Calculated properties

We ran DD-RSH-CAM on a H_{O} center in β-gallium oxide (4i site, CN = 3 (Ga), mean d = 1.87 Å) (remark: this charge state isn't settled) and found that its distance between H and its nearest neighbor Ga in the +1 charge state is 1.74 Å, its displacement of H from the lattice site in charge state +1 is 0.32 Å, its distance between H and its nearest neighbor Ga in the -1 charge state is 1.53 Å and its displacement of H from the lattice site in charge state -1 is 0.78 Å.